Calculated properties

Crystal & Space group & Case & Method & Remark & Result \\
\hline
monoclinic In2Al5As7 & Cm & Zn_Al center (site 2 of 5), 1/15 substitution & PBEsol & - & substitution energy 1.1 eV \\
tetragonal In7As5Sb2 & I-4m2 & As_Sb^{×} center, 28-site supercell, all Δμ = 0 relative to the elemental phases & PET-MAD-S 1.6 (machine-learned potential) & - & formation energy -0.3 eV \\
Hf3TiS8 & R-3m & - & PBEsol & - & bulk modulus 47 GPa \\
(10-10) rhombohedral Na3LuCl6 surface & R-3 & slab thickness = 8.1 Å & r2SCAN & doubtful: it includes the strain energy of another functional's geometry & surface energy 0.3 J/m² \\